formula; space group; case; method; result
PbMn2Br6; #12; free-standing 2D crystal, 1-layer; DFT-LDA; formation energy -1.05 eV/atom
Cu2CdIn2Se5; #8; -; SevenNet-l3i5 (machine-learned potential); volume 26.3 Å^3/atom